First-principles data

We ran transition-state theory on rev-vdW-DF2//r²SCAN+rVV10 on the reaction [C5H7O2]* + HfCpCl3 → Cl* + [C5H7O2]Hf(C5H5)Cl2* (HfCpCl3 = trichloro(cyclopentadienyl)hafnium) at a full inhibitor layer of acetylacetone (enol) (bound by Hacac + OH* → C5H7O2* + H2O; 3.3 per nm²), less one molecule per cell, on amorphous HfO2 with 6.7×10¹⁴ OH/cm² (1.19 nm² cell, gas at 10 Pa) (remark: not checked against measurements; a higher saddle may lie on the way; an unconfirmed saddle; one patch of a glass that a learned potential made; with estimated vibrations) and found that its log10[k(250 °C)/s⁻¹] for the adsorbed precursor state reacting is 2.3. We ran optB88-vdW//r²SCAN+rVV10 on the reaction O-H* + Ru(C6H6)(chd) → O-Ru(C6H6)(chd·H)* (Ru(C6H6)(chd) = (benzene)(1,3-cyclohexadiene)ruthenium) on O-terminated TiN(111) with 1 ML O on the sites of the next N layer and H on 1/3 of the O atoms (0.93 nm² cell) (remark: r2SCAN+rVV10 missed its lab check on barriers; a lower path may exist; the saddle may be that of another motion) and found that its activation energy from the adsorbed state is 1.43 eV and its apparent barrier (transition state vs. separated reactants) is 0.38 eV.